First-principles data

dithallium tritelluride [C2/c], (001)-oriented surface, top layer a half-occupied layer of Te, then Te and Tl, from the bulk band edges | HSE06 hybrid DFT | electron affinity: 4.00 eV
ordered Mg0.8Zn0.2O [C2/m], N replacing O (N_O), 4i site at (0.4, 0, 0.1), under the growth conditions most favorable for the defect | r2SCAN with HSE06 band edges | formation energy with Fermi level at valence band top (charge 0): 3.16 eV | formation energy with Fermi level at valence band top (charge -1): 5.30 eV
3C-carborundum, B–B complex (B_Si–B_C) | HSE06 hybrid DFT | binding energy (positive if they attract) (B_C(+1) + B_Si(0) → B_C–B_Si(+1)): 1.63 eV | binding energy (positive if they attract) (B_C(0) + B_Si(0) → B_C–B_Si(0)): 1.76 eV | binding energy (positive if they attract) (B_C(0) + B_Si(-1) → B_C–B_Si(-1)): 0.64 eV | binding energy (positive if they attract) (B_C(-1) + B_Si(-1) → B_C–B_Si(-2)): -0.53 eV
Sn5W8O22 [P63/m], W vacancy, site 12i at 0.06 0.22 0.56 | r2SCAN with HSE06 band edges (remark: further charges may be stable) | transition level above valence band (+4/+2): 0.32 eV | transition level below conduction band (+4/+2): 2.04 eV | transition level above valence band (+2/0): 0.75 eV | transition level below conduction band (+2/0): 1.60 eV | transition level above valence band (0/-1): 1.23 eV | transition level below conduction band (0/-1): 1.13 eV
NiRhP [P4/nmm], Si at infinite dilution | r2SCAN meta-GGA (remark: it replaces P; with a chemical potential of -1.65 eV for the replaced atom) | heat of solution from its element: -1.79 eV
wurtzite aluminium antimonide [P6_3mc], (11-20)-oriented surface, top layer AlSb, then AlSb, from the bulk band edges | HSE06 hybrid DFT | ionization potential: 5.04 eV [experimental value: AlSb (F-43m): ionisation energy 5.2 eV]
monoclinic HfO2 [P21/c], Ba on Hf's site next to S on O's site | PBE0 | binding energy (positive if they attract) (Ba_Hf(-2) + S_O(+2) → Ba_Hf–S_O(0)): 2.13 eV | binding energy (positive if they attract) (Ba_Hf(-2) + S_O(0) → Ba_Hf–S_O(-2)): 0.66 eV
Cu10Hg3Zn2Sn5S20 [C2], (20-1)-oriented surface, top layer Cu, then S, Sn and CuS2, from the bulk band edges | r2SCAN meta-GGA | ionization potential: 5.35 eV
TiCrC [P-62m], (0001) surface, ending in Ti3C over Cr3C2 | r2SCAN meta-GGA | work function: 3.61 eV
SrGaAlS4 [P4/nbm], Si replacing Al (Si_Al), in the growth regime where the defect forms most readily | r2SCAN with HSE06 band edges (remark: further charges may be stable) | formation energy with Fermi level at valence band top (charge +1): -2.19 eV | formation energy with Fermi level at valence band top (charge -1): 4.74 eV
Rb3BiSe3 [P2_13], (210)-oriented surface, top layer Bi, then Rb, from the bulk band edges | r2SCAN+rVV10 | electron affinity: 1.88 eV
HgIn4As4Se [R3m], (11-20)-oriented surface, top layer HgIn4As4Se, then HgIn4As4Se | r2SCAN+rVV10 | surface energy: 0.61 J/m2
NaUO2(BO3) [Pbcm], (100)-oriented surface, top layer Na, then O, from the bulk band edges | r2SCAN meta-GGA | electron affinity: 4.05 eV
MgZrNi2Bi2 [I-42d], (101)-oriented surface, top layer Ni, then MgBi and, on the other side, top layer MgBi, then Ni | r2SCAN meta-GGA | mean surface energy: 1.26 J/m² | mean tensile surface stress averaged over directions: 1.0 N/m
AgInTe1.8S0.2 [I-42d], random alloy | r2SCAN+rVV10 | mixing energy: 7.9 meV/atom | interaction parameter: 0.175 eV per shared site | density: 5.89 g/cm³ | volume above Vegard's law: -0.2 %
LaRhSn [P-62m], (0001)-oriented surface, top layer La3Rh, then Rh2Sn3 and, on the other side, top layer Rh2Sn3, then La3Rh | r2SCAN meta-GGA | mean surface energy: 1.46 J/m² | mean tensile surface stress averaged over directions: 1.2 N/m
Tl-1212 TlBa2YCu2O7, neutral O vacancy defect (v_O), Wyckoff 1c, x = 0.5, y = 0.5, z = 0, oxygen-rich | r2SCAN meta-GGA (remark: Another defect let the crystal relax to a form that is 11 meV per atom lower, so the crystal is unstable at 0 K, and these numbers are for the undistorted form) | unrelaxed formation energy: 2.72 eV | change of net moment: 0.0 μB
MgBeSn2P4 [I-4], Li on Mg's site, in the growth that favours it most | r2SCAN with HSE06 band edges | formation energy with Fermi level at valence band top (charge 0): 1.56 eV | formation energy with Fermi level at valence band top (charge -1): 1.61 eV
Au4In [C2/m], (001)-oriented surface, top layer In, then Au and, on the other side, top layer Au, then Au and Au | r2SCAN meta-GGA | mean surface energy: 0.94 J/m² | mean tensile surface stress averaged over directions: 1.3 N/m
Ge3Si [P-4m2], (101) surface, ending in half a plane of Ge over GeSi | r2SCAN meta-GGA | mean surface energy: 1.32 J/m² | mean tensile surface stress averaged over directions: 0.7 N/m
ordered InAs0.25P0.75 [Amm2], P vacancy defect (v_P), 4d site at (0, 0.25, 0.62) | r2SCAN+rVV10 with HSE06 band edges (remark: further charges may be stable) | zero phonon line (hole capture at charge -1): 0.69 eV | relaxation energy (hole capture at charge -1): 0.22 eV | mean phonon energy (hole capture at charge -1): 14 meV | lower bound on the Huang Rhys factor (hole capture at charge -1): 15.9 | classical barrier to nonradiative capture (hole capture at charge -1): 0.26 eV | emission peak if radiative (hole capture at charge -1): 0.47 eV
hexagonal lanthanum(III) oxide [P-3m1], H–Al complex (H_i–Al_La) | PBE0 | transition level above valence band (+1/-1): 4.00 eV
BaPd2S4 [P2_1/m], (001)-oriented surface, top layer a half-occupied layer of Ba2S2, then S | r2SCAN meta-GGA | outer atoms move out from slab middle (S): 0.00 Å | outer atoms move out from slab middle (Ba): -0.68 Å
MgTiIrAl [F-43m], (111) surface, ending in half a plane of Mg over Al, from the bulk band edges | HSE06 hybrid DFT | electron affinity: 1.97 eV